Calculated properties

Ruddlesden–Popper Sr$_3$Ti$_2$O$_7$ was studied in r²SCANh, where its enthalpy of formation equals -3.42 eV/atom. Within r²SCAN+U, AgNi$_2$SeO$_6$ (P1) is found to have an enthalpy of formation of -0.78 eV/atom. MgNiBr$_4$ (R$\bar{3}$m) was studied in r²SCAN+rVV10, where its enthalpy of formation equals -1.20 eV/atom. Experimentally, RuSi (phase not stated) has a formation enthalpy of -67 kJ/mol, or -0.347 eV/atom (298 K). FeSi-type RuSi (P213) was studied in PBE0, where its enthalpy of formation equals -0.90 eV/atom. HfBiH (P-6m2) was studied in optB86b-vdW, where its enthalpy of formation equals -0.31 eV/atom. Sr$_4$Hf$_3$TiO$_{12}$ (P$\bar{1}$) was studied in DFT-r2SCAN, where its enthalpy of formation equals -3.59 eV/atom. Within DFT-HSE06, AgCdAlTe3 (C222) is found to have an enthalpy of formation of -0.52 eV/atom. Ca2Pd3 (R-3m) was studied in r²SCAN+rVV10, where its enthalpy of formation equals -0.49 eV/atom. Within DFT-r2SCAN, Hf$_2$Ag$_2$Au (Cmcm) is found to have an enthalpy of formation of -0.17 eV/atom. CuNbTe$_2$ (P6$_3$mc) was studied in rev-vdW-DF2, where its enthalpy of formation equals -0.24 eV/atom. SnP$_3$ (tin triphosphide) (R$\bar{3}$m) was studied in DFT-PBEsol, where its enthalpy of formation equals -0.05 eV/atom. Sb$_2$AsTe (P$\bar{3}$m1) was studied in r²SCAN+rVV10, where its enthalpy of formation equals -0.04 eV/atom.